r2SCAN+rVV10 predicts that a Pd_Au center (next to 10 Au and 2 Cr) in CrAu8 (space group I4/mmm, #139) (1 out of 24) (remark: doubtful: it includes the strain energy of another functional's geometry) has a substitution energy E_sub of -0.38 eV. MS1 predicts that a Ge_C center (next to 6 Hf) in Hf2Nb2WC5 (space group R3m, #160) (1 out of 20) has an electronic density of states near the Fermi level (within about 0.4 eV) of 0.280 states/eV per atom.